Task: estimate the PET-OMat-S (machine-learned potential) result for CrMnAl₂(110) surface [P4mm] (10.2-Å-thick slab).
Answer: surface energy 1.79 J/m2

Task: estimate the PET-OMAD-S (machine-learned potential) result for a neutral In vacancy (site 8 of 8) in In₈P₃Sb₅ [R3m] (48 atoms per supercell, pure elements as reference).
Answer: formation energy 2.27 eV